Simulation summary

We ran PBEsol ΔSCF on r2SCAN+rVV10 geometries on an I atom (in I3Ti; bonded to Ti) of reacted TiI4 (split into I3Ti (on Co and Si) and I (on Co and Si)) on bare CoSi2(111), ending in a Si-Co-Si trilayer (coverage 0.91 per nm²) (remark: not checked against measurements; other products may be lower) and found that its core-level I 3d5/2 binding-energy shift (relative to I bonded to Ti in gaseous titanium tetraiodide, after adding the adsorbate-free surface's work function) is -2.22 eV. We ran PBEsol ΔSCF on r2SCAN+rVV10 geometries on an I atom (bonded to 3 Co of the surface) of reacted HI (split into I (on Co) and H (on Co)) on pristine cobalt (0001) substrate (areal coverage of 1.19 per square nanometer) (remark: not checked against measurements; other products may be lower) and found that its ΔBE(I 3d5/2) vs. I bonded to H in HI(g) (adsorbate-free surface work function Φ added) is -2.82 eV.